First-principles data

Hf6TiSb2 (P-62m) by r2SCAN meta-GGA → average interband dielectric loss factor ε″ over the 800–2500 nm band 43
orthorhombic AlSc3 (Immm, no. 71) by r2SCAN meta-GGA → average interband dielectric loss factor ε″ over the 800–2500 nm band 30
tetragonal AlRu4Ti3 (I4/mmm, no. 139) by r2SCAN meta-GGA → average interband dielectric loss factor ε″ over the 800–2500 nm band 14
ZrIrIn (P-62m) by r2SCAN meta-GGA → average interband dielectric loss factor ε″ over the 800–2500 nm band 25
tetragonal Al2GaSc2 (P4/mbm, no. 127) by r2SCAN meta-GGA → average interband dielectric loss factor ε″ over the 800–2500 nm band 36
tetragonal Pt2FeSc (P4/mmm, no. 123) by r2SCAN meta-GGA → average interband dielectric loss factor ε″ over the 800–2500 nm band 32
tetragonal Rh3Ni4 (I4/mmm, no. 139) by r2SCAN meta-GGA → average interband dielectric loss factor ε″ over the 800–2500 nm band 62
orthorhombic Mo5Ta6Sb (Immm, no. 71) by r2SCAN meta-GGA → average interband dielectric loss factor ε″ over the 800–2500 nm band 46
tetragonal HoSe2 (P4/nmm, no. 129) by r2SCAN meta-GGA → average interband dielectric loss factor ε″ over the 800–2500 nm band 0.82
hexagonal AlTi2O (P63/mmc, no. 194) by r2SCAN meta-GGA → average interband dielectric loss factor ε″ over the 800–2500 nm band 28
ZrS (P63/mmc) by r2SCAN meta-GGA → average interband dielectric loss factor ε″ over the 800–2500 nm band 34
La4SbSeS2 (P2/m) by r²SCAN+rVV10 → average interband dielectric loss factor ε″ over the 800–2500 nm band 19